Simulation summary

Calculations on CrGaFeO4 (space group P4122, tetragonal) with r2SCAN+U yield a largest local moment of 3.46 μ_B, a saturation magnetization of 0.00 T and an energy change from FM to the most stable non-FM ordering of -28 meV per magnetic atom. With DFT (r2SCAN), we obtain for Ni5Ca (space group Cmcm, orthorhombic) a ρ of 6.42 g/cc, an E_hull (compound itself excluded from the hull) of 74 meV atom⁻¹, a cohesion energy of 4.23 eV/atom and an electronic DOS g(E_F) of 1.12 per eV per atom. Measurements on Ni5Ca (CaCu5 type, P6/mmm) find a density of 6.61 g/cm³ (calculated from lattice parameters). With DFT (r2SCAN), we obtain for hexagonal SnMn3 (space group P63/mmc, hexagonal) a shear modulus of elasticity of 48 GPa and a tensile modulus of 120 GPa. Calculations on MgTi36InSi16N18 (space group Pm) with DFT (r2SCAN) yield an enthalpy of formation of -1.3 eV/atom. Calculations on In7HgCu7BaO16 (space group C2/m, monoclinic) with hybrid DFT (HSE06) yield an enthalpy of formation of -1.2 eV/atom. With DFT (r2SCAN), we obtain for AlNdO3 perovskite (space group R-3c, rhombohedral) (remark: 4f levels left out) a calculated min. direct gap of 4.79 eV. Calculations on the (110) surface of LaPd3Si (space group Imma) with DFT (r2SCAN) yield a surface energy σ of 1.2 J/m². Calculations on IrCo3 (space group P21/m, monoclinic) with DFT (r2SCAN) yield a largest local moment of 2.01 μ_B, a saturation magnetization of 1.50 T, an absolute spin polarisation at the Fermi level of 40 % and an energy change from FM to the most stable non-FM ordering of 37 meV per magnetic atom.